Calculations on Sb₂STe₂ in Cm (at 4.5 GPa) with PET-OMAD-S+D3(BJ) (machine-learned potential) yield a V/N of 24 Å^3/atom.

Calculations on Nb4MoIr3 in I4/mmm with DFT-r2SCAN yield a V/N of 16 Å^3/atom.

Calculations on SnCl₃Br in Pmn2₁ with HSE06+D3 (remark: doubtful: two programs disagree under rev-vdW-DF2) yield a V/N of 37 Å^3/atom.

With MACE-MPA-0 (machine-learned potential), we obtain for Gd₃HfO in P-4m2 a V/N of 23 Å^3/atom.